Computed values

## a shorted capacitor of wurtzite ZnO (0001) between W-ended WN(0001) electrodes, 8 cation planes thick, NiAs-type WN strained to fit the film, single domain, at the interface that the polarization points away from
r2SCAN+rVV10 results
remark: not checked against measurements; an interface reacted; the film reconstructed here
2D density of O(film)···W(electrode) close contacts: 33.3 per nm²
d_min(O_film–W_electrode): 2.03 Å
⟨d⟩ of O(film)–W(electrode) contacts: 2.04 Å
2D density of Zn(film)···W(electrode) close contacts: 11.1 per nm²
d_min(Zn_film–W_electrode): 2.76 Å
⟨d⟩ of Zn(film)–W(electrode) contacts: 2.78 Å

## a shorted capacitor of polar (Pca21) ZrO2 (001) between W(110) electrodes, 8 cation planes thick, bcc W strained to fit the film, abrupt single-domain model, polarization counted from cubic fluorite, with 1 O removed for each outermost cation at its top interface, polarized toward the top interface, at the interface that the polarization points away from
r2SCAN+rVV10 results
remark: not checked against measurements
2D density of O(film)···W(electrode) close contacts: 17.5 per nm²
d_min(O_film–W_electrode): 2.04 Å
⟨d⟩ of O(film)–W(electrode) contacts: 2.17 Å
2D density of Zr(film)···W(electrode) close contacts: 28.8 per nm²
d_min(Zr_film–W_electrode): 2.95 Å
⟨d⟩ of Zr(film)–W(electrode) contacts: 3.42 Å